Computed values

## Ca-Si co-doped h-BN-like AlN (16.7% Ca, 16.7% Si of cation sites), constrained to be planar, Al₃₂Ca₈Si₈N₄₈ SQS supercell, one configuration, coherent with wurtzite (0001) at 0% biaxial strain
r2SCAN results
remark: not checked against measurements
lattice parameter a: 3.185 angstrom
c-axis length: 4.774 angstrom

## α-cristobalite SiO2(101) with 4.9 single silanols per nm², reaction O-VCl3* + H2O → O-VCl2(OH)* + HCl (co-reactant's ligand exchange; following O-H* + VCl4 → O-VCl3* + HCl; the grafted V is bonded to one O and one OH of the surface), 1.63 nm² cell
rev-vdW-DF2//r2SCAN+rVV10 results
remark: r2SCAN+rVV10 missed its lab check on barriers
activation barrier relative to the adsorbed state: 0.67 eV
transition-state energy relative to the separated reactants: -0.29 eV
reverse activation barrier measured from the adsorbed final state: 0.13 eV
ΔE‡_overall, largest rise from any state to a subsequent one, desorption step included: 1.00 eV

## amorphous In2O3, O atom (bonded to 3 In; 3.27 Å from the defect) (the lower in coupling of 2 such) at interstitial H (charge -1; as a hydroxyl; nearest metals In at 2.7 Å, In at 2.8 Å, In at 2.9 Å, In at 3.2 Å and In at 3.7 Å)
LAK on r2SCAN geometries results
remark: such values missed their lab check; a learned potential made the glass; metals trap two of the electrons, and in HSE06 such forms are almost never as stable as charge +1
¹⁷O quadrupolar coupling constant C_Q: 5.70 MHz

## wurtzite gallium mononitride [P6₃mc], complex formed by a Ga vacancy and Zn on the Ga site, charge -1, spin 3/2, about C1 symmetry, nucleus: Ga with 4 N at 1.90 to 1.96 Å, 1.9 Å from the atom with the most spin
DD-PBE0 on HSE06 geometries results
remark: the isotropic part lacks core polarization
A_iso(⁶⁹Ga): -35.0 MHz
anisotropic part (A∥ − a_iso)/2 of the ⁶⁹Ga hyperfine interaction: 0.70 MHz

## zinc blende AlN with P on 4.17% of the anion sites, σ = 0, Al₄₈P₂N₄₆ supercell
r2SCAN results
remark: not checked against measurements
lattice parameter a: 4.415 angstrom

## hydroxylated (-111) surface of monoclinic HfO₂ with 2.3 terminal and 2.3 bridging OH groups per nm², C atom (in C10H14IrO4; bonded to O and 2 C; one of 4 alike) of the adsorbed product of the step O-H* + Ir(acac)3 → O-Ir(acac)2* + Hacac, θ = 0.76 nm⁻²
PBEsol ΔSCF on r2SCAN+rVV10 geometries results
remark: its lab check passed, but had no case like this; the product may have lower forms; less sure, as electrons probably drifted into a level that the hole pulls down
EB(C 1s) (adsorbate-free surface E_vac = 0, calibrated to one experimental line): 291.50 eV

## Nb(CH₃)₃Cl₂* dissociation to Nb(CH₃)₃Cl* + Cl* over Si-precovered, Si-terminated NbSi₂(10-12) (13.7 adatoms/nm²), lateral cell area: 1.53 nm²
harmonic transition-state theory on r2SCAN+rVV10//rev-vdW-DF2 results
remark: the same calculation in rev-vdW-DF2 missed its lab check on clean surfaces' barriers; an adsorbed state may be short-lived; a ligand has nearly left the adsorbed molecule; the layer has a lower arrangement that the search missed; the barrier may be too high, as the path starts above the reactants' lowest state; may be too fast, as any rise to the separated fragments isn't counted
200 °C forward rate constant, log10(k/s⁻¹): 2.5
300 °C forward rate constant, log10(k/s⁻¹): 4.1
400 °C forward rate constant, log10(k/s⁻¹): 5.2

## cubic scandium trialuminide [Pm-3m], substitutional Si solute on the Sc site at a coherent (111) twin boundary, twinned by reflection, its bulk site taken as zero
PBEsol on rescaled r2SCAN geometries (VASP) results
remark: not checked against measurements; the reference site may not be converged
site energy ΔE for 12-fold Al coordination, 0.0 Å from the central plane of the planar defect: -0.152 eV
site energy ΔE for 12-fold Al coordination, 2.3 Å from the central plane of the planar defect: -0.164 eV